Simulation summary

[PBEsol] Ti3AlC (R-3m, No. 166), rhenium substituting for aluminum, substitution level 1/7: energy of substitution = 1.16 eV
[N12] CaAuBi2 (I4/mmm): density of electronic states g(E) within roughly 0.2 eV on either side of the Fermi level = 0.534 states/eV per atom
[r2SCAN] MnAlSi (P4/nmm), (001) surface, 11.4 Å film (remark: doubtful): electron work function = 4.82 eV
[r2SCAN+rVV10] cobalt distannide (CoSn2) (I4/mcm, No. 140), palladium substituting for cobalt, substitution level 1/8: energy of substitution = -0.96 eV
[optB88-vdW] Ru3Te8 (R-3, No. 148), neutral antisite ruthenium on the tellurium sublattice (3-fold site), 33-atom host supercell, Ru-rich regime (remark: doubtful: it includes the strain energy of another functional's geometry): formation energy E_f = 2.53 eV
[r2SCAN] Fe2Pd8Sb (C2/m), (100) surface, 13.3 Å film: surface energy per unit area = 1.84 J/m²
[r2SCAN] MgPt4Pd4 (I4/mmm), neutral Pt vacancy, 27-atom cell: density of electronic states g(E) within roughly 0.4 eV on either side of the Fermi level = 1.003 states/eV per atom
[HSE06] IrCo4Al5(1 0 0) surface (Cmmm, No. 65), 8.1 Å thick layer (remark: doubtful: it includes the strain energy of another functional's geometry): surface energy per unit area = 2.42 J/m²
[HISS] ZrRu2Si2(1 0 0) surface (I4/mmm, No. 139), 8.1 Å thick layer: density of electronic states g(E) within roughly 0.2 eV on either side of the Fermi level = 0.334 states/eV per atom
[MACE-MPA-0 (machine-learned potential)] Al3Ga2P5 (Imm2): compression modulus = 89 GPa
[r2SCAN] Sc3Al3WO12 (R3, No. 146), neutral aluminum vacancy, simulation box of 38 atoms: M_tot per cell = 1 μ_B, largest single-site spin moment (m_max) = 0.666 μ_B
[LDA] α-tin (Fd-3m, No. 227), substitutional tellurium dopant, substitution level 1/32 (remark: doubtful): density of electronic states g(E) within roughly 0.4 eV on either side of the Fermi level = 0.225 states/eV per atom
[r2SCAN-L] famatinite Cu3SbS4: density of electronic states g(E) within roughly 0.4 eV on either side of the Fermi level = 0.292 states/eV per atom
[r2SCAN+D4] CdHg3Zn4S8 (P3m1), neutral Hg vacancy (site 1 of 3), 48-atom cell (remark: doubtful): M_tot per cell = 0.250 μ_B, largest single-site spin moment (m_max) = 0.034 μ_B
[LDA] ordered CaHf0.5Zr1.5Ir2 (C222, No. 21): density of electronic states g(E) within roughly 0.4 eV on either side of the Fermi level = 0.623 states/eV per atom, CaHf2Ir2–CaZr2Ir2 mixing energy (I4/mmm endmembers as reference) = 0.736 meV/atom
[MACE-MPA-0 (machine-learned potential)] Rh3Cu (C2/m, No. 12), neutral oxygen at an interstitial site, 32-atom host supercell, Cu-rich regime: formation energy E_f = 2.39 eV